We ran rev-vdW-DF2//r2SCAN+rVV10 on the reaction MoO2(acac)2 → MoO(acac)2* + O* (MoO2(acac)2 = bis(acetylacetonato)dioxomolybdenum) at a full inhibitor layer of butanethiol (bound by BuSH → C4H9S* + ½ H2; 6.1 per nm²) on bare W(110) slab (cell footprint 1.48 nm²) (remark: not checked against measurements; from a constrained structure, not a true saddle) and found that its ETS − E(separated reactants) is 5.66 eV, its Ea from the adsorbed state is 6.27 eV and its ΔETS, inhibited minus uninhibited surface, each at its best site is 11.17 eV. When the reaction O-H* + HfCp(NMe2)3 → O-Hf(C5H5)(NMe2)2* + HNMe2 (HfCp(NMe2)3 = (cyclopentadienyl)tris(dimethylamido)hafnium) at a full inhibitor layer of octylphosphonic acid (bound by OctPO3H2 + OH* → PC8H17O3* + H* + H2O; 5.0 per nm²), less one molecule per cell, on amorphous HfO2 with 6.7 OH per nm² (1.19 nm² cell) is calculated with rev-vdW-DF2//r2SCAN+rVV10 (remark: not checked against measurements; from a constrained structure, not a true saddle; one patch of a glass that a learned potential made; the reference layer relaxed to a lower form), the ETS − E(separated reactants) is 7.26 eV, the Ea from the adsorbed state is 7.98 eV and the ΔETS, inhibited minus uninhibited surface, each at its best site is 8.66 eV. When the reaction TiBr4 → TiBr4* (between the inhibitors) at a full inhibitor layer of (dimethylamino)trimethylsilane (bound by SiMe3(NMe2) → SiC5H14N* + ½ H2; 1.9 per nm²) on bare Ru(0001) slab (cell footprint 1.57 nm²) is calculated with rev-vdW-DF2//r2SCAN+rVV10 (remark: not checked against measurements; the inhibitors move aside, over an unknown barrier; the top may be a constrained point on the way into the layer), the ETS − E(separated reactants) is -0.54 eV. We ran optB88-vdW//r2SCAN+rVV10 on the reaction [C5H7O2]* + RuCpEt(CO)2 → Et* + [C5H7O2]Ru(C5H5)(CO)2* (RuCpEt(CO)2 = dicarbonyl(cyclopentadienyl)(ethyl)ruthenium) at a full inhibitor layer of acetylacetone (enol) (bound by Hacac → C5H7O2* + ½ H2; 3.4 per nm²) on clean (100) surface of TiN (cell footprint 1.78 nm²) (remark: not checked against measurements; from a constrained structure, not a true saddle) and found that its ETS − E(separated reactants) is 4.25 eV.